Computed values

1. YZn2 [Fd-3m]: MACE-MPA-0 (machine-learned potential) Voigt–Reuss–Hill shear modulus 36.69 GPa, VRH-averaged elastic modulus E 92.30 GPa, second-order elastic constant C11 115.7 GPa, second-order elastic constant C12 37.50 GPa, second-order elastic constant C44 35.17 GPa, Poisson's ratio (Hill) 0.258
2. Cu2ZnSnO4 [P-3m1]: SevenNet-l3i5 (machine-learned potential) Voigt–Reuss–Hill shear modulus 22.66 GPa, VRH-averaged elastic modulus E 63.60 GPa, second-order elastic constant C11 126.9 GPa, second-order elastic constant C12 77.71 GPa, second-order elastic constant C13 92.69 GPa, second-order elastic constant C33 276.8 GPa